Calculated properties

ordered Ga₀.₂₅Al₀.₇₅P [#215], substitutional silver impurity at the aluminum site, an ordered alloy by DFT-r2SCAN (remark: this charge state isn't settled) => distance from the Ag atom to its nearest neighbour, P (charge 0) 2.44 Å, displacement of the Ag atom from the lattice site (charge 0) 0.06 Å
zinc-blende AlP [F-43m], Ag on Al's site by DFT-r2SCAN => distance from the Ag atom to its nearest neighbour, P (charge +1) 2.49 Å, displacement of the Ag atom from the lattice site (charge +1) 0.01 Å, distance from the Ag atom to its nearest neighbour, P (charge -1) 2.44 Å, displacement of the Ag atom from the lattice site (charge -1) 0.04 Å, distance from the Ag atom to its nearest neighbour, P (charge -2) 2.43 Å, displacement of the Ag atom from the lattice site (charge -2) 0.05 Å